Simulation summary

Holes in Sr2TiO4 (space group P21/c) was studied in r²SCAN + spin-orbit coupling (remark: The holes are so heavy that they may hop rather than move in bands, which the calculation assumes), where its highest power factor over relaxation time (300 K) equals 6.9 ×10¹⁰ W/(m K² s), its highest power factor over relaxation time (600 K) equals 8.7 ×10¹⁰ W/(m K² s) and its highest power factor over relaxation time (900 K) equals 9.4 ×10¹⁰ W/(m K² s).

Within r²SCAN, TlRbO₂ (space group R3̄m) (for T = 300 K) is found to have a lattice thermal conductivity of 4.1 W/(m K), an isotopically pure lattice thermal conductivity of 4.1 W/(m K), a lattice thermal conductivity in 100 nm grains of 3.3 W/(m K), a lattice thermal diffusivity of 1.8 mm²/s, an isochoric heat capacity of 2.21 MJ/(m³ K) and a heat capacity weighted anharmonic linewidth percent of frequency of 4.5.

MnBr2 (space group P-3m1) was studied in r²SCAN+U+rVV10, where its rms displacement along one axis at 298 K (Mn) equals 0.135 Å and its rms displacement along one axis at 298 K (Br) equals 0.128 Å.

Within HSE06 + spin-orbit coupling, valence-band holes in ScY₃O₆ (space group R3̄) (remark: The holes are so heavy that they may hop rather than move in bands, which the calculation assumes) is found to have a Seebeck coefficient at 600 K (doping 1e+18 per cm³) of 840 μV/K, a Seebeck coefficient at 600 K (doping 1e+19 per cm³) of 642 μV/K, a Seebeck coefficient at 600 K (doping 1e+20 per cm³) of 443 μV/K and a Seebeck coefficient at 600 K (doping 1e+21 per cm³) of 246 μV/K.